First-principles data

When PtSe2O5 (C2/c, #15) is calculated with LDA, the me* is 1.58 m_e.
We ran rev-vdW-DF2 on ordered W0.75Mo0.25S2 (Pmm2, #25) and found that its lattice constant a is 3.169 angstrom, its b-axis lattice constant is 12.38 angstrom and its unit-cell edge length c is 5.491 angstrom.
When a freestanding sheet of TiSn2S6 (C2/m, #12) (2 monolayers) is calculated with PET-OMAD-S+D3(BJ) (machine-learned potential), the cleaving energy is 0.60 J m⁻².
We ran r2SCAN on a Pb dopant on a Ga site (next to 3 P and 1 Sb) in ordered GaP0.5Sb0.5 (P3m1, #156) (1 in every 18 substituted) and found that its density of electronic states g(E) within roughly 0.4 eV on either side of the Fermi level is 0.111 states/eV per atom.
When a Si-II(001) slab (6.6-Å-thick slab) is calculated with BLYP, the density of electronic states g(E) within roughly 0.4 eV on either side of the Fermi level is 0.407 states/eV per atom.
When the (001) surface of MoFe2B4 (Immm) (18.8 Å film) is calculated with PBEsol, the density of electronic states g(E) within roughly 0.2 eV on either side of the Fermi level is 0.514 states/eV per atom, the spin polarisation of the electronic states near the Fermi level is -54.57 % and the highest spin magnetic moment among all atomic sites is 1.633 μ_B.
When ScIn2AlGa2N6 (Cm, #8) is calculated with SCAN (remark: doubtful: it includes the strain energy of another functional's geometry), the mixing enthalpy with respect to Cm ScIn2Ga3N6 and Cm ScIn2Al3N6 is -0.749 meV per atom.
We ran PBE on a neutral Al-on-Ni antisite (12-fold site) in BeNi3Al2 (Cmmm) (24-atom cell) and found that its density of electronic states g(E) within roughly 0.4 eV on either side of the Fermi level is 0.394 states/eV per atom.